Calculated properties

| compound | symmetry | method | result |
|---|---|---|---|
| Ho5Zr3Ni16As12 | P-62m | DFT-r2SCAN | electrons per atom (filled shells, Ho 5d) 2.3; electrons per atom (filled shells, Zr 4d) 3.3; band centre from the Fermi level (filled shells, Zr 4d) -3.14 eV; electrons per atom (filled shells, Ni 3d) 8.9; band centre from the Fermi level (filled shells, Ni 3d) -2.12 eV; electrons per atom (filled shells, As 4s) 1.5 |
| Cr1 Fe1 Zr1 | Amm2 | DFT-r2SCAN | electrons per atom (filled shells, Zr 4d) 3.2; band centre from the Fermi level (filled shells, Zr 4d) -1.86 eV; electrons per atom (filled shells, Cr 3d) 5.1; band centre from the Fermi level (filled shells, Cr 3d) -2.04 eV; electrons per atom (filled shells, Fe 3d) 6.7; band centre from the Fermi level (filled shells, Fe 3d) -2.74 eV |
| Ca2 Ni1 Zn2 | C2/m | DFT-r2SCAN | electrons per atom (filled shells, Ni 3d) 9.2; band centre from the Fermi level (filled shells, Ni 3d) -1.57 eV; electrons per atom (filled shells, Zn 3d) 10; band centre from the Fermi level (filled shells, Zn 3d) -7.33 eV |
| Cd1 Cl2 Cs2 O6 V2 | Cm | DFT-r2SCAN | electrons per atom (filled shells, Cs 5p) 6.0; band centre from the valence band top (filled shells, Cs 5p) -5.82 eV; electrons per atom (filled shells, Cd 4d) 9.9; band centre from the valence band top (filled shells, Cd 4d) -6.32 eV; electrons per atom (filled shells, V 3d) 3.0; band centre from the valence band top (filled shells, V 3d) -3.16 eV |
| Sr2V(BO3)2 | R-3m | r2SCAN+U | electrons per atom (filled shells, V 3d) 3.5; band centre from the valence band top (filled shells, V 3d) -1.08 eV; electrons per atom (filled shells, B 2p) 1.0; band centre from the valence band top (filled shells, B 2p) -7.26 eV; electrons per atom (filled shells, O 2p) 5.1; band centre from the valence band top (filled shells, O 2p) -5.53 eV |
| La3 O3 Sb1 | C2/m | DFT-r2SCAN | electrons per atom (filled shells, Sb 5p) 3.9; band centre from the valence band top (filled shells, Sb 5p) -1.67 eV; electrons per atom (filled shells, O 2p) 4.7; band centre from the valence band top (filled shells, O 2p) -4.58 eV |
| Ac1 Cr2 La1 O8 | I-4m2 | r2SCAN+U | electrons per atom (filled shells, Ac 6d) 1.0; band centre from the valence band top (filled shells, Ac 6d) -4.54 eV; electrons per atom (filled shells, Ac 5f) 0.4; band centre from the valence band top (filled shells, Ac 5f) -3.81 eV; electrons per atom (filled shells, O 2p) 4.7; band centre from the valence band top (filled shells, O 2p) -3.98 eV |
| Al1 Mg2 Pt3 | Cmmm | DFT-r2SCAN | electrons per atom (filled shells, Pt 5d) 9.2; band centre from the Fermi level (filled shells, Pt 5d) -3.91 eV; electrons per atom (filled shells, Al 3p) 2.5; band centre from the Fermi level (filled shells, Al 3p) -4.82 eV |
| Bi4 Ca1 Sr1 Zn2 | I4mm | r2SCAN+rVV10 | electrons per atom (filled shells, Zn 3d) 10; band centre from the Fermi level (filled shells, Zn 3d) -7.80 eV; electrons per atom (filled shells, Bi 6s) 1.9; band centre from the Fermi level (filled shells, Bi 6s) -11.02 eV; electrons per atom (filled shells, Bi 6p) 4.1; band centre from the Fermi level (filled shells, Bi 6p) -2.54 eV |
| F6 Gd1 K2 Rb1 | C2/m | DFT-r2SCAN | electrons per atom (filled shells, Rb 4p) 6.0; band centre from the valence band top (filled shells, Rb 4p) -7.32 eV; electrons per atom (filled shells, K 3p) 6.0; band centre from the valence band top (filled shells, K 3p) -10.41 eV; electrons per atom (filled shells, Gd 5d) 1.0; band centre from the valence band top (filled shells, Gd 5d) -1.99 eV |
| As2 Pd3 Y1 | C2/m | DFT-r2SCAN | electrons per atom (filled shells, As 4p) 3.7; band centre from the Fermi level (filled shells, As 4p) -4.34 eV |
| Bi1 Cu1 Ti1 | Pmma | r2SCAN+rVV10 | electrons per atom (filled shells, Ti 3d) 2.9; band centre from the Fermi level (filled shells, Ti 3d) -1.68 eV; electrons per atom (filled shells, Cu 3d) 9.6; band centre from the Fermi level (filled shells, Cu 3d) -3.59 eV; electrons per atom (filled shells, Bi 6s) 1.8; band centre from the Fermi level (filled shells, Bi 6s) -10.84 eV |
| Ag1 Cu1 La1 Sn2 | I-4m2 | DFT-r2SCAN | electrons per atom (filled shells, La 5d) 2.2; band centre from the Fermi level (filled shells, La 5d) -2.18 eV; electrons per atom (filled shells, La 4f) 0.2; band centre from the Fermi level (filled shells, La 4f) -1.46 eV; electrons per atom (filled shells, Cu 3d) 9.8; band centre from the Fermi level (filled shells, Cu 3d) -3.02 eV |
| Cl1 Cs6 F2 H3 | C2/m | r2SCAN+rVV10 | electrons per atom (filled shells, Cs 5p) 6.0; band centre from the valence band top (filled shells, Cs 5p) -7.99 eV; electrons per atom (filled shells, H 1s) 1.6; band centre from the valence band top (filled shells, H 1s) -0.12 eV; electrons per atom (filled shells, Cl 3p) 5.8; band centre from the valence band top (filled shells, Cl 3p) -2.57 eV |
| Ag1 Cu1 Ge1 Hg1 S4 | I-4 | DFT-r2SCAN | electrons per atom (filled shells, Ge 4s) 1.2; band centre from the valence band top (filled shells, Ge 4s) -10.79 eV; electrons per atom (filled shells, Ge 4p) 2.1; electrons per atom (filled shells, S 3p) 4.8; band centre from the valence band top (filled shells, S 3p) -3.70 eV |
| Cu3 Se2 Tl1 | C2/m | DFT-r2SCAN | electrons per atom (filled shells, Tl 6s) 1.9; band centre from the valence band top (filled shells, Tl 6s) -5.70 eV; electrons per atom (filled shells, Tl 6p) 1.0; electrons per atom (filled shells, Cu 3d) 9.8; band centre from the valence band top (filled shells, Cu 3d) -2.70 eV; electrons per atom (filled shells, Se 4p) 4.8 |